First-principles data

[CCSD(T)//ωB97X-D3(BJ)] vapor-phase abstraction reaction of Al(CH3)2Cl with hydrogen atoms producing Al(CH3)2 and HCl (remark: the same calculation in ωB97M-V missed its lab check on activation energies; the saddle lies below the separated products): enthalpy of activation at 298 K (doublet pathway, from separated reactants) = 74.8 kJ mol⁻¹
[DFT-HSE06] monoclinic Al7BN8 in Cm, monoclinic, Si(B) center, alloy with an ordered atomic arrangement (remark: this charge state isn't settled): nearest-neighbour Si–N distance, charge state +1 = 1.78 Å, displacement of Si from the lattice site in charge state +1 = 0.04 Å, nearest-neighbour Si–N distance, charge state -1 = 1.76 Å, displacement of Si from the lattice site in charge state -1 = 0.07 Å
[r²SCAN+rVV10] β-Si3N4(0001) with 6.0 surface NH2 and 6.0 surface NH species per square nanometre, reaction N-H* + Si2H6 → N-SiH3* + SiH4 (first ligand exchange), surface cell area 1.50 nm²: Si–N distance for the bond formed in the reaction, in the product = 1.71 Å
[HSE06 (relaxed in HSE06)] O2 interstitial in amorphous Ga-Zn oxide with a cation ratio of Ga:Zn = 2:1, at a site beside a void where it rests at charge 0 as a triplet O2 molecule, with O bonded to Zn at 2.34 Å, Zn at 2.48 Å, and O bonded to Zn at 2.37 Å (remark: a learned potential made the glass; not checked against measurements, and a related check on crystals missed; one site in one model; includes a lasting rearrangement of the glass): defect correlation energy U_eff = 0.79 eV
[CCSD(T) with measured sublimation enthalpies] overall reaction Ru(CH2CHCHCH2)(CO)3(g) + 11 O3(g) → Ru(s) + 7 CO2(g) + 3 H2(g) + 11 O2(g): heat of reaction at 298 K (ΔH) = -40.77 eV
[DFT-r2SCAN] GaN (P63mc) with S on 1.39% of the N sites (6.1×10²⁰ cm⁻³), periodic array of neutral dopants, at the undoped r2SCAN lattice, no spin-orbit coupling (remark: not checked against measurements): rms electron–defect scattering matrix element of the dopant multiplied by supercell volume Ω, for q = 0.40 Å⁻¹ at 0.65 eV from the conduction band edge = 63 eV Å³
[PBEsol ΔSCF on r²SCAN+rVV10 geometries] adsorbate-free (111) surface of CoSi2 with Si/Co/Si as its top three atomic layers, Si atom (in C2H8NSi; bonded to 2 H and N, and to Co of the surface) of reacted SiH3(NMe2) (split into C2H8NSi (on Co and Si) and H (on Co and Si)), at a coverage of 0.91/nm² (remark: its lab check passed, but had no case like this; other products may be lower): E_B(Si 2p3/2) (E_F = 0, calibrated to one experimental line) = 100.21 eV, ΔBE(Si 2p3/2) vs. the substrate peak = 0.63 eV
[DFT-PBEsol] wurtzite AlN with In on 16.7% of the cation sites, with the dopants confined to every second basal plane, stress-free, Al40In8N48 cell, single domain (remark: not checked against measurements): stiffness tensor element c11 = 337 GPa, stiffness tensor element c12 = 128 GPa, stiffness tensor element c13 = 103 GPa, stiffness tensor element c33 = 343 GPa, stiffness tensor element c44 = 93 GPa
[harmonic transition-state theory on optB88-vdW//rev-vdW-DF2] the reaction AlCpCl* → AlCl* + (Cp)* on Al/Rh-terminated RhAl(110) (remark: the same calculation in rev-vdW-DF2 missed its lab check on barriers): log10(k_1/s⁻¹), forward step, T = 200 °C = 11.0, log10(k_1/s⁻¹), forward step, T = 300 °C = 11.4, log10(k_1/s⁻¹), forward step, T = 400 °C = 11.7, 300 °C reverse rate constant per site at unit coverages, log10(k/s⁻¹) = 10.3
[RPBE//rev-vdW-DF2] the reaction NH3* + Br* → NH2* + HBr* on Al-terminated γ-TiAl(110) (remark: not checked against measurements): energy change of the surface reaction, each species adsorbed on its own = 1.10 eV
[PBE0-D3(BJ) on r²SCAN+rVV10 geometries] amorphous silicon nitride with excess silicon and 13 at.% incorporated H (SiN:H, simulated as Si52N56H16), reaction Si-N + NH3 → Si-NH2 + H-N of one molecule with one Si-N bond, at one 1.83 Å bond picked for a low product, with the attacked Si bonded to 3 N and 1 Si, and the leaving N to 3 Si at angles of 114° and 125° to the bond (remark: not checked against measurements; the glass is a bond-switching model): energy of the pre-reaction complex relative to the gas-phase molecule and the bare glass = -0.72 eV
[ωB97M-V//ωB97X-D3(BJ)] LaCl2⁺ formation from gas-phase LaFCl2 (e⁻ + LaFCl2 → LaCl2⁺ + F + 2e⁻) (remark: not checked against measurements): thermodynamic threshold energy at 0 K = 12.73 eV
[HSE06+rVV10 on r²SCAN+rVV10 geometries] single gold atom on free-standing graphene with a C monovacancy under a 4% biaxial tensile strain (remark: the same calculation in r2SCAN+rVV10 missed its lab check): adsorption energy at the most stable site, relative to the isolated atom (positive = bound) = 3.54 eV, saddle-point energy for passing through, measured from the free-atom limit = -2.40 eV, ΔE_min (ref. adatom on pristine sheet) = -3.16 eV, E_TS for penetration vs. adatom on the pristine sheet = -2.02 eV
[r²SCAN+rVV10] SrTiO3 in its perovskite form, (110) film clamped to the lattice of SrVO3, space group Imm2 (remark: not checked against measurements): oxygen character of the valence-band-edge states = 0.97, normalised weight w_Ti at the conduction band edge = 0.93
[LAK] CsCl-type LiPb, r2SCAN-optimized geometry (remark: the lattice has imaginary phonons at 295 K in one or more functionals): areal ballistic conductance for transport normal to the (001) plane = 0.785 ×10¹⁵ S/m², areal ballistic conductance for transport normal to the (110) plane = 0.904 ×10¹⁵ S/m², areal ballistic conductance for transport normal to the (111) plane = 0.991 ×10¹⁵ S/m²
[transition-state theory with Eckart tunneling on ωB97M-V//ωB97X-D3(BJ)] homogeneous gas reaction in which WF6 and Zn(C2H5)2 swap ligands to yield W(C2H5)F5 and Zn(C2H5)F (remark: not checked against measurements): log10 of the high-pressure-limit rate constant (cm³ molecule⁻¹ s⁻¹) at 100 °C = -23.5, log10 of the high-pressure-limit rate constant (cm³ molecule⁻¹ s⁻¹) at 200 °C = -21.7, log10 of the high-pressure-limit rate constant (cm³ molecule⁻¹ s⁻¹) at 300 °C = -20.5, log10 of the high-pressure-limit rate constant (cm³ molecule⁻¹ s⁻¹) at 400 °C = -19.7
[TASK on r²SCAN+rVV10 geometries] shorted FeCAP made of (111)-oriented Pca21 Hf0.5Zr0.5O2 and Ru(0001) electrodes, ordered alloy, 6 cation layers thick, Ru (hcp) strained to the film's in-plane lattice, single up-polarized domain, abrupt interfaces, polarization zero at cubic fluorite, top interface enriched by 1/2 N per topmost cation (remark: not checked against measurements): electric field in the film perpendicular to the interfaces (positive in the polarisation direction) = 2.2 MV/cm
[r²SCAN-D4//PBE0-D3(BJ)] the gas-phase reaction cyclo[C(CH(CH3)2)CH2CH2C(CH3)CHCH] → cyclo[C(CH(CH3)2)CHCH2C(CH3)CHCH] + H (remark: not checked against measurements): ΔH_298K of reaction = 289.2 kJ mol⁻¹
[DFT-r2SCAN] amorphous phase of In-Ga-Zn-O with 4:1:1 cation stoichiometry, In atom (bonded to 5 O; 2.47 Å from the defect) at an O vacancy holding two H (charge +2; as one H on metal and a hydroxyl; the missing O was bonded to 3 In and 1 Zn; nearest metals Zn at 1.9 Å, In at 2.1 Å, In at 2.2 Å, In at 2.4 Å and In at 3.6 Å) (remark: such values missed their lab check, which had only other elements; a learned potential made the glass; the sign means little, as η is near 1): indium-115 quadrupolar coupling C_Q = -244 MHz, η (EFG) = 0.98
[r²SCAN+rVV10//rev-vdW-DF2] elementary step cyclo[C(CH2CH3)(SiI2)CHCHCHCH]* ⟶ cyclo[C(CH2CH3)(SiI)CHCHCHCH]* + I* on the Ru/Si-terminated (110) facet of RuSi in the CsCl structure (remark: the same calculation in rev-vdW-DF2 missed its lab check): reaction barrier measured from the adsorbed reactant = 0.27 eV
[a collision-limit estimate on r²SCAN-D4//PBE0-D3(BJ)] gas-phase reaction Ir(hfac)(chd) → Ir(hfac) + chd, chd: 1,3-cyclohexadiene, hfac: hexafluoroacetylacetonato (remark: not checked against measurements): upper limit of log10 k∞ (k∞ in s⁻¹) at 200 °C = -25.9, upper limit of log10 k∞ (k∞ in s⁻¹) at 300 °C = -17.8, upper limit of log10 k∞ (k∞ in s⁻¹) at 400 °C = -12.1
[PBE0-D3(BJ)//ωB97X-D3(BJ)] gas-phase dissociative ionization e⁻ + SnMe(vinyl) → SnMe + C2H3⁺ + 2 e⁻ (remark: not checked against measurements): thermodynamic threshold energy at 0 K = 11.41 eV
[optB88-vdW//rev-vdW-DF2] reaction Rh(CO)* → Rh* + CO* on Rh(111) precovered with 9.9 AlCl per nm², 1.01 nm² surface supercell (remark: this method puts whole depositions too far uphill; the surface itself rearranges; the layer rearranges into a higher form than its reference, and a lower one may exist; an adsorbed state may be short-lived): energy change of the surface reaction, each species adsorbed on its own = 0.94 eV
[DFT-r2SCAN] orthorhombic platinum monosilicide in Pnma, orthorhombic, freestanding 0.18-nm-thick (010)-oriented thin film, 1-atomic-layer slab, [001] transport direction, 300 K (remark: not checked against measurements; as cut, the layer is separate chains rather than a bonded sheet; partly reconstructed from the ideal cut; very sensitive to the Fermi level): ballistic electrical conductance per unit transverse length = 0.319 G₀/nm, area-normalized ballistic conductance = 0.137 ×10¹⁵ S/m², specific ballistic conductance (G/A) divided by its bulk value = 0.350, σ/σ_bulk (same constant τ) = 0.103
[HSE06-D3(BJ)//r²SCAN+rVV10] α-AlF3(01-12) (CN = 5 site), reaction Al* + 3 F* + 2 HNMe2(g) → Al vacancy + AlF(NMe2)2(g) + 2 HF(g) at a top Al atom (originally bonded to 5 F), surface unit cell of 1.92 nm² (remark: r2SCAN+rVV10 missed its lab check on which materials etch): overall reaction energy per atom removed = 7.11 eV
[r²SCAN+rVV10] 4H-SiC(0001) passivated with one OH group per surface silicon, band of the antisymmetric C-H stretch of CH3 bonded to Si (6 modes per cell) at the reacting site after the step O-H* + SiMe3(NMe2) → O-SiMe3* + HNMe2, 1.0 nm² supercell (remark: an idealized termination; the product may have lower forms): ⟨d⟩ of the stretching bonds = 1.093 Å, longitudinal Cartesian force constant between the bonded atoms = 30.3 eV/Å²
[PBEsol on HSE06 geometries] alpha-Al2O3 in R-3c, Si on Al's site next to a vacancy of O, charge -2, spin 1/2, about C1 symmetry, nucleus: O with 4 Al at 1.87 to 1.94 Å, 3.36 Å from the atom with the most spin (remark: the sign means little, as η is near 1): C_Q(¹⁷O) = 2.13 MHz
[ωB97X-D3(BJ)] the gas-phase protolysis NbCl5 + CH3CH(CH3)OH → Nb(CH3CH(CH3)O)Cl4 + HCl: length of the new niobium–oxygen bond in the first reaction product = 1.80 Å, MBO(Nb–O) for the new bond in the first product = 1.22, partial atomic charge (Hirshfeld) on Nb in product 1 = 0.80 e, length of the new hydrogen–chlorine bond in the second reaction product = 1.28 Å, H–Cl Mayer bond order in the second product (new bond) = 0.99
[optB88-vdW//r²SCAN+rVV10] Cu2O(100) with 5.6 bridging OH per nm² (a model of copper's native oxide), full inhibitor layer of butanethiol (bound by BuSH + OH* → C4H9S* + H2O), 1.43 nm² cell, 5.6 molecules per nm² (remark: r2SCAN+rVV10 missed its lab check on layers' densities and losses): reaction energy per molecule, averaged over the layer = -1.36 eV, reaction energy of putting back the most weakly held molecule = -1.58 eV
[transition-state theory on rev-vdW-DF2//r²SCAN+rVV10] GaN(10-10), with one NH2 on each top Ga and one H on each top N, reaction N-H* + N-GaMe2* → (N)2GaMe* + CH4 (later ligand exchange; following N-H* + GaMe3 → N-GaMe2* + CH4; the grafted Ga is bonded to one N and one NH2 of the surface), 0.99 nm² cell (remark: r2SCAN+rVV10 missed its lab check on barriers; a lower path may exist): log10 k (k in s⁻¹) at 100 °C = -8.6, log10 k (k in s⁻¹) at 200 °C = -4.1, log10 k (k in s⁻¹) at 300 °C = -1.2, log10 k (k in s⁻¹) at 400 °C = 0.9
[DD-r²SCAN] low quartz (silicon(IV) oxide), V(O)–S(O) complex, spin-polarized, total moment 1 μB at charge state +1 and 0 μB at charge state 0, not the lowest-energy structure but a metastable one at charge state 0 (remark: one charge is never the lowest (negative U); such values missed their lab check): vertical optical emission energy, conduction band to defect, charge +1 before capture = 2.24 eV, vertical electron photoionization energy of the defect in charge state 0 = 5.31 eV, vertical photoluminescence energy for hole capture at charge 0 = 5.27 eV, vertical photoionization energy for hole emission from charge state +1 = 8.34 eV
[ωB97M-V//ωB97X-D3(BJ)] gas-phase dissociative ionization e⁻ + GeH2(iPr) → GeH(iPr)⁺ + H + 2 e⁻ (remark: not checked against measurements): thermodynamic threshold energy at 0 K = 10.26 eV